Computed values

At the r²SCAN+SOC level, La4FeAg2 (C2/m) (at 6 GPa) shows a calculated band gap of 0.00 eV.
At the r2SCAN level, tetragonal HfTi5Sn4 (P4/m) (+1.5% biaxial strain parallel to (001)) shows a lattice constant a of 7.509 Å, a lattice constant c of 3.561 Å, a density of 7.383 g/cm³, a mean distance to the nearest neighbour of 2.790 Å, a shortest distance from Sn to its first shell of neighbours of 2.760 Å and a longest distance from Sn to its first shell of neighbours of 2.958 Å.
At the r²SCAN+D3(BJ) level, Zr3Se4Te2 (C2/m) shows a volume of 27.6 Å³ per atom.
At the PBEsol level, tetragonal Hg3Sn2Se5 (I4/mmm) shows a volume of 24.1 Å³ per atom.